vanadium(II) sulfide (VS) [Pnma], under biaxial strain of +0.5% in the (001) plane; CHGNet 0.3.0 (machine-learned potential) (remark: without LO-TO splitting); top zone-centre optical mode: 391 1/cm
Ga2Ni2MgLa [P-3m1]; DFT-PBEsol (remark: without LO-TO splitting); top zone-centre optical mode: 306 1/cm
La3SbBi2 [P-3m1]; MACE-MPA-0 (machine-learned potential) (remark: without LO-TO splitting); top zone-centre optical mode: 136 1/cm
Co4W2NbZrTa4 [Amm2]; PET-OMAD-S (machine-learned potential) (remark: without LO-TO splitting); top zone-centre optical mode: 298 1/cm
PbGaFe [F-43m]; DFT-r2SCAN (remark: not the ground state; without LO-TO splitting); top zone-centre optical mode: 177 1/cm
Y2MgF8 [C2/m], uniaxial strain ε = -1.5% along [010]; DFT-PBEsol (remark: without LO-TO splitting); top zone-centre optical mode: 588 1/cm
ordered Sn0.3Si0.7 [Imm2]; DFT-r2SCAN (remark: without LO-TO splitting); top zone-centre optical mode: 466 1/cm
In3Al2P2Bi3 [R3m], on the lattice of In3Al2P2Sb3; DFT-r2SCAN (remark: without LO-TO splitting); top zone-centre optical mode: 330 1/cm
HgAg2GeSSe3 [Cm], under biaxial strain of +0.5% in the (001) plane; DFT-PBEsol (remark: without LO-TO splitting); top zone-centre optical mode: 338 1/cm
Al3InSe4 [Pm-3m]; PET-MAD-S 1.6 (machine-learned potential) (remark: without LO-TO splitting); top zone-centre optical mode: 190 1/cm
kesterite Cu2ZnGeS4 [I-4], +3% biaxial strain in the (100) plane; DFT-r2SCAN (remark: without LO-TO splitting); top zone-centre optical mode: 354 1/cm
ZnCu2Sc3 [P4/mmm], +1% [110] uniaxial strain, lateral dimensions fixed; DFT-r2SCAN (remark: without LO-TO splitting); top zone-centre optical mode: 238 1/cm